First-principles data

We ran a collision-limit estimate on ωB97M(2)//PBE0-D3(BJ) with Lindemann falloff on the gas-phase reaction WOI4 → WOI3 + I (remark: not checked against measurements) and found that its lg(k_upper / s⁻¹) at 300 °C, 100 Pa of N2 is 3.1. We ran a collision-limit estimate on ωB97M(2)//PBE0-D3(BJ) with Lindemann falloff on the gas-phase reaction Ti(N(CH3)2)3Cp → Ti(N(CH3)2)2Cp + N(CH3)2 (remark: not checked against measurements) and found that its lg(k_upper / s⁻¹) at 300 °C, 100 Pa of N2 is -6.2. When the gas-phase reaction Mo(N(CH3)2)4 → Mo(N(CH3)2)3 + N(CH3)2 is calculated with a collision-limit estimate on ωB97M(2)//PBE0-D3(BJ) with Lindemann falloff (remark: not checked against measurements; the products need a change of spin), the lg(k_upper / s⁻¹) at 300 °C, 100 Pa of N2 is -7.7. When the gas-phase reaction Ru(tmm)(CO)3 → Ru(tmm)(CO)2 + CO (tmm: trimethylenemethane) is calculated with a collision-limit estimate on ωB97M-V//PBE0-D3(BJ) with Lindemann falloff (remark: not checked against measurements), the lg(k_upper / s⁻¹) at 300 °C, 100 Pa of N2 is 2.4. We ran a collision-limit estimate on r²SCAN-D4//PBE0-D3(BJ) with Lindemann falloff on the gas-phase reaction Al(N(CH3)2)2(MeCp) → Al(N(CH3)2)(MeCp) + N(CH3)2 (remark: not checked against measurements) and found that its lg(k_upper / s⁻¹) at 300 °C, 100 Pa of N2 is -9.0. When the gas-phase reaction Al(CH3CH(CH2)CH3)I2 → Al(CH3CH(CH2)CH3)I + I is calculated with a collision-limit estimate on ωB97M(2)//PBE0-D3(BJ) with Lindemann falloff (remark: not checked against measurements), the lg(k_upper / s⁻¹) at 300 °C, 100 Pa of N2 is -14.7. We ran transition-state theory on ωB97M(2)//PBE0-D3(BJ) with Lindemann falloff on the gas-phase reaction Al(N(CH3)2)2(MeCp) → AlH(N(CH3)2)2 + cyclo[C(CH2)CHCHCHCH] (remark: the same calculation in ωB97M-V missed its lab check on main-group rates; a bond opens before this saddle, over an unknown barrier) and found that its lg(k_upper / s⁻¹) at 300 °C, 100 Pa of N2 is -6.3. We ran a collision-limit estimate on CCSD(T)//PBE0-D3(BJ) with Lindemann falloff on the gas-phase reaction WO2I → WOI + O (remark: not checked against measurements) and found that its lg(k_upper / s⁻¹) at 300 °C, 100 Pa of N2 is -47.7. When the gas-phase reaction CH3C(NH)NH2 → CH2C(NH)NH2 + H is calculated with a collision-limit estimate on CCSD(T)//PBE0-D3(BJ) with Lindemann falloff (remark: not checked against measurements), the lg(k_upper / s⁻¹) at 300 °C, 100 Pa of N2 is -19.8. We ran a collision-limit estimate on PBE0-D3(BJ) with Lindemann falloff on the gas-phase reaction Al(hfac)(CH3)2 → Al(hfac)(CH3) + CH3 (hfac: hexafluoroacetylacetonate) (remark: not checked against measurements) and found that its lg(k_upper / s⁻¹) at 300 °C, 100 Pa of N2 is -4.4. When the gas-phase reaction SiBr3N(CH3)2 → SiBr3NCH3 + CH3 is calculated with a collision-limit estimate on ωB97M-V//PBE0-D3(BJ) with Lindemann falloff (remark: not checked against measurements), the lg(k_upper / s⁻¹) at 300 °C, 100 Pa of N2 is -13.5. When the gas-phase reaction Al(CH3CH2CH2CH2)(CH3)2 → Al(CH3)2 + CH3CH2CH2CH2 is calculated with a collision-limit estimate on CCSD(T)//PBE0-D3(BJ) with Lindemann falloff (remark: not checked against measurements), the lg(k_upper / s⁻¹) at 300 °C, 100 Pa of N2 is -10.0.